| formula | symmetry | case | functional | result |
|---|---|---|---|---|
| MgAl2S4 | Fd-3m | H interstitial defect | r2SCAN+rVV10, against HSE06's band edges | donor level of interstitial hydrogen below the conduction-band minimum 1.14 eV; E_A − E_V 2.36 eV; ionization energy of the deepest defect level, measured from the nearer band edge 1.14 eV |
| SrGeTeO6 | P312 | interstitial H | r2SCAN, against HSE06's band edges | donor level of interstitial hydrogen below the conduction-band minimum 0.92 eV; E_A − E_V 4.46 eV; ionization energy of the deepest defect level, measured from the nearer band edge 0.92 eV |
| SnO(SO4) | C2/c | H interstitial defect | r2SCAN, against HSE06's band edges | donor level of interstitial hydrogen below the conduction-band minimum 1.24 eV; ionization energy of the deepest defect level, measured from the nearer band edge 1.24 eV |
| Mg2FeH6 | Fm-3m | interstitial H | r2SCAN, against HSE06's band edges | donor level of interstitial hydrogen below the conduction-band minimum 0.92 eV; E_A − E_V 3.34 eV; ionization energy of the deepest defect level, measured from the nearer band edge 0.92 eV |